Calculated properties

Crystal; System; Functional; Remark; Result
pristine Ru(0001); "bis(ethylcyclopentadienyl)ruthenium adsorbed on a full inhibitor layer of acetone (bound by acetone → C3H5O* + ½ H2; 4.4 per nm²), less one molecule per cell,, supercell area of 1.57 nm²"; transition-state theory on r2SCAN+rVV10; "not checked against measurements; with estimated vibrations"; "Arrhenius activation energy of molecular desorption (250 °C) 0.95 eV; log10 of the prefactor of molecular desorption in s⁻¹ (250 °C) 18.2; log10 of the rate constant of molecular desorption in s⁻¹ (150 °C) 6.9; log10 of the rate constant of molecular desorption in s⁻¹ (250 °C) 9.1; log10 of the rate constant of molecular desorption in s⁻¹ (350 °C) 10.5"
amorphous SiO₂ surface with an OH density of 4.1 nm⁻²; "tris(methylcyclopentadienyl)yttrium adsorbed on a full inhibitor layer of (dimethylamino)trimethylsilane (bound by SiMe3(NMe2) + H* → SiC3H9* + C2H7N; 2.8 per nm²), supercell area of 1.45 nm²"; transition-state theory on HSE06-D3(BJ)//r2SCAN+rVV10; "not checked against measurements; one patch of a glass that a learned potential made; the slab has a lower form; with estimated vibrations"; "Arrhenius activation energy of molecular desorption (250 °C) 0.70 eV; log10 of the rate constant of molecular desorption in s⁻¹ (150 °C) 9.9; log10 of the rate constant of molecular desorption in s⁻¹ (250 °C) 11.5; log10 of the rate constant of molecular desorption in s⁻¹ (350 °C) 12.6"
a-Si₃N₄ surface at coverages of 4.3 nm⁻² for F and 4.3 nm⁻² for NH; tetrakis(tert-butoxo)hafnium adsorbed, supercell area of 1.16 nm²; transition-state theory on optB88-vdW//r2SCAN+rVV10; "not checked against measurements; crowded by its periodic images; one patch of a glass that a learned potential made; the slab has a lower form"; "Arrhenius activation energy of molecular desorption (250 °C) 1.50 eV; log10 of the rate constant of molecular desorption in s⁻¹ (150 °C) 2.7; log10 of the rate constant of molecular desorption in s⁻¹ (250 °C) 6.2; log10 of the rate constant of molecular desorption in s⁻¹ (350 °C) 8.5; log10 of the rate constant of molecular desorption in s⁻¹ (450 °C) 10.1"
pristine Mo(110); "MoCl5 adsorbed on a full inhibitor layer of FC6H4NH2 (bound by FC6H4NH2 → C6H5NF* + ½ H2; 2.6 per nm²), less one molecule per cell,, supercell area of 1.54 nm²"; transition-state theory on r2SCAN+rVV10; "not checked against measurements; its electronic state is in doubt; with estimated vibrations"; "Arrhenius activation energy of molecular desorption (400 °C) 5.19 eV; log10 of the prefactor of molecular desorption in s⁻¹ (400 °C) 18.1; log10 of the rate constant of molecular desorption in s⁻¹ (250 °C) -31.9; log10 of the rate constant of molecular desorption in s⁻¹ (400 °C) -20.8; log10 of the rate constant of molecular desorption in s⁻¹ (550 °C) -13.7"
GaN(0001) with a mixed 3:1 OH:H₂O termination, one group on every top Ga atom; MoCl5 adsorbed, supercell area of 1.05 nm²; transition-state theory on HSE06-D3(BJ)//r2SCAN+rVV10; "not checked against measurements; a lower, reacted state exists; includes a surface proton's move; the polar slab has an unscreened field; the slab has a lower form"; "Arrhenius activation energy of molecular desorption (250 °C) 2.17 eV; log10 of the rate constant of molecular desorption in s⁻¹ (150 °C) -6.0; log10 of the rate constant of molecular desorption in s⁻¹ (250 °C) -1.1; log10 of the rate constant of molecular desorption in s⁻¹ (350 °C) 2.3; log10 of the rate constant of molecular desorption in s⁻¹ (450 °C) 4.7"
amorphous WO₃ with an OH density of 4.1 nm⁻², as a model of native W oxide; "MoO2Cl2 adsorbed on a full inhibitor layer of trimethoxy(propyl)silane (bound by Si(nPr)(OMe)3 + H* → SiC5H13O2* + CH4O; 2.0 per nm²), supercell area of 1.46 nm²"; transition-state theory on r2SCAN+rVV10; "not checked against measurements; one patch of a glass that a learned potential made; with estimated vibrations"; "Arrhenius activation energy of molecular desorption (400 °C) 0.68 eV; log10 of the prefactor of molecular desorption in s⁻¹ (400 °C) 17.9; log10 of the rate constant of molecular desorption in s⁻¹ (250 °C) 11.2; log10 of the rate constant of molecular desorption in s⁻¹ (400 °C) 12.7"
amorphous HfO2 with 6.7 OH per nm²; "tris(cyclopentadienyl)lanthanum adsorbed on a full inhibitor layer of butanethiol (bound by BuSH + OH* → C4H9S* + H2O; 3.3 per nm²), 1.19 nm² cell"; transition-state theory on rev-vdW-DF2//r2SCAN+rVV10; "not checked against measurements; one patch of a glass that a learned potential made; with estimated vibrations"; "Arrhenius activation energy of molecular desorption (250 °C) 0.95 eV; log10 of the rate constant of molecular desorption in s⁻¹ (150 °C) 7.7; log10 of the rate constant of molecular desorption in s⁻¹ (250 °C) 9.9; log10 of the rate constant of molecular desorption in s⁻¹ (350 °C) 11.4"
amorphous Ta₂O₅ surface with an OH density of 4.7 nm⁻²; "MoCl5 adsorbed on a full inhibitor layer of trimethoxy(propyl)silane (bound by Si(nPr)(OMe)3 + H* → SiC5H13O2* + CH4O; 1.6 per nm²), less one molecule per cell,, supercell area of 1.27 nm²"; transition-state theory on r2SCAN+rVV10; "not checked against measurements; one patch of a glass that a learned potential made; the slab has a lower form; with estimated vibrations"; "Arrhenius activation energy of molecular desorption (400 °C) 1.40 eV; log10 of the prefactor of molecular desorption in s⁻¹ (400 °C) 17.7; log10 of the rate constant of molecular desorption in s⁻¹ (250 °C) 4.2; log10 of the rate constant of molecular desorption in s⁻¹ (400 °C) 7.3; log10 of the rate constant of molecular desorption in s⁻¹ (550 °C) 9.2"
amorphous Al₂O₃ surface with an OH density of 7.2 nm⁻²; "GaCl3 adsorbed on a full inhibitor layer of aniline (bound by aniline + OH* → C6H6N* + H2O; 4.5 per nm²), less one molecule per cell,, supercell area of 1.11 nm²"; transition-state theory on ωB97M-V//r2SCAN+rVV10; "not checked against measurements; it binds more strongly between the inhibitors; one patch of a glass that a learned potential made; rates may be too high at low temperature; the slab has a lower form; with estimated vibrations"; "Arrhenius activation energy of molecular desorption (250 °C) 1.29 eV; log10 of the rate constant of molecular desorption in s⁻¹ (150 °C) 3.2; log10 of the rate constant of molecular desorption in s⁻¹ (250 °C) 6.1; log10 of the rate constant of molecular desorption in s⁻¹ (350 °C) 8.1"
TiN (100), bare; "MoCl5 adsorbed on a full inhibitor layer of iodoethane (bound by EtI → C2H5* + I*; 1.7 per nm²), supercell area of 1.78 nm²"; transition-state theory on rev-vdW-DF2//r2SCAN+rVV10; "not checked against measurements; its electronic state is in doubt; the inhibitors move aside, over an unknown barrier; with estimated vibrations"; "Arrhenius activation energy of molecular desorption (400 °C) 4.69 eV; log10 of the rate constant of molecular desorption in s⁻¹ (250 °C) -25.9; log10 of the rate constant of molecular desorption in s⁻¹ (400 °C) -15.8; log10 of the rate constant of molecular desorption in s⁻¹ (550 °C) -9.4"
bare W(110); "MoCl5 adsorbed on a full inhibitor layer of butanal (bound by butanal → C4H7O* + ½ H2; 4.0 per nm²), less one molecule per cell,, 1.48 nm² cell"; transition-state theory on r2SCAN+rVV10; "not checked against measurements; the inhibitors move aside, over an unknown barrier; with estimated vibrations"; "Arrhenius activation energy of molecular desorption (400 °C) 4.57 eV; log10 of the prefactor of molecular desorption in s⁻¹ (400 °C) 18.7; log10 of the rate constant of molecular desorption in s⁻¹ (250 °C) -25.4; log10 of the rate constant of molecular desorption in s⁻¹ (400 °C) -15.6; log10 of the rate constant of molecular desorption in s⁻¹ (550 °C) -9.3"
bare NiAl(110); "bis(ethylcyclopentadienyl)ruthenium adsorbed on a full inhibitor layer of aniline (bound by aniline → C6H6N* + ½ H2; 4.3 per nm²), 0.92 nm² cell"; transition-state theory on optB88-vdW//r2SCAN+rVV10; "not checked against measurements; with estimated vibrations"; "Arrhenius activation energy of molecular desorption (250 °C) 0.91 eV; log10 of the rate constant of molecular desorption in s⁻¹ (150 °C) 7.4; log10 of the rate constant of molecular desorption in s⁻¹ (250 °C) 9.5; log10 of the rate constant of molecular desorption in s⁻¹ (350 °C) 10.9"
θ-TaN(0001), with a full layer of NH in the places of the next N; aniline adsorbed, 0.89 nm² cell; transition-state theory on r2SCAN+rVV10; "not checked against measurements; a structure isn't fully relaxed"; "Arrhenius activation energy of molecular desorption (250 °C) 0.51 eV; log10 of the prefactor of molecular desorption in s⁻¹ (250 °C) 16.4; log10 of the rate constant of molecular desorption in s⁻¹ (150 °C) 10.3; log10 of the rate constant of molecular desorption in s⁻¹ (250 °C) 11.5; log10 of the rate constant of molecular desorption in s⁻¹ (350 °C) 12.2; log10 of the rate constant of molecular desorption in s⁻¹ (450 °C) 12.8"
pristine Pt(111); "HfCl4 adsorbed on a full inhibitor layer of pyridine (bound by pyridine → C5H4N* + ½ H2; 4.2 per nm²), less one molecule per cell,, supercell area of 1.67 nm²"; transition-state theory on rev-vdW-DF2//r2SCAN+rVV10; "not checked against measurements; it binds more strongly between the inhibitors; rates may be too high at low temperature; with estimated vibrations"; "Arrhenius activation energy of molecular desorption (250 °C) 0.63 eV; log10 of the rate constant of molecular desorption in s⁻¹ (150 °C) 9.7; log10 of the rate constant of molecular desorption in s⁻¹ (250 °C) 11.1; log10 of the rate constant of molecular desorption in s⁻¹ (350 °C) 12.1"
Si(100)-(2×1), with one H on each dimer atom, carrying the product of Si-H* + Ru(C6H6)(chd) → Si-Ru(C6H6)(chd·H)*; H2 adsorbed, 1.18 nm² cell; transition-state theory on optB88-vdW//r2SCAN+rVV10; not checked against measurements; "Arrhenius activation energy of molecular desorption (250 °C) 0.02 eV; log10 of the rate constant of molecular desorption in s⁻¹ (150 °C) 12.1; log10 of the rate constant of molecular desorption in s⁻¹ (250 °C) 12.2; log10 of the rate constant of molecular desorption in s⁻¹ (350 °C) 12.2; log10 of the rate constant of molecular desorption in s⁻¹ (450 °C) 12.2"
pristine Cu(111); "RuO4 adsorbed on a full inhibitor layer of butyl(dimethylamino)dimethylsilane (bound by SiMe2(nBu)(NMe2) → SiC8H20N* + ½ H2; 1.3 per nm²), less one molecule per cell,, supercell area of 1.48 nm²"; transition-state theory on r2SCAN+rVV10; "not checked against measurements; a better pose may have been missed; with estimated vibrations"; "Arrhenius activation energy of molecular desorption (250 °C) 3.86 eV; log10 of the prefactor of molecular desorption in s⁻¹ (250 °C) 17.0; log10 of the rate constant of molecular desorption in s⁻¹ (150 °C) -28.9; log10 of the rate constant of molecular desorption in s⁻¹ (250 °C) -20.1; log10 of the rate constant of molecular desorption in s⁻¹ (350 °C) -14.2"